First-principles data

formula & space group & case & theory & remark & result \\
\hline
(010)-oriented ordered W₀.₈Mo₀.₂ surface & Fmmm, orthorhombic & 6.7 Å thick film & revPBE & doubtful: it includes the strain energy of another functional's geometry & surface energy 3.32 J/m2 \\
PtTe & R-3m & P substituting for Te, under +1% of biaxial strain in the (0001) plane, 25% P & rev-vdW-DF2 & - & mean distance from the doped site to its 3 nearest neighbours 2.400 Å; change in volume per atom -4.891 % \\
VMoS2Se2 & P-6m2 & neutral Mo vacancy, 24-atom cell & MS2 & - & density of states within about 0.4 eV of the Fermi level 0.403 states/eV per atom; spin polarisation near the Fermi level 19.49 %; net spin moment of the cell 6.666 μB; largest spin moment on one atom 0.991 μB \\
(110)-oriented CsCl-type LiAg surface & Pm3̄m, cubic & 13.5 Å thick film & PBE & - & density of states within about 0.2 eV of the Fermi level 0.320 states/eV per atom \\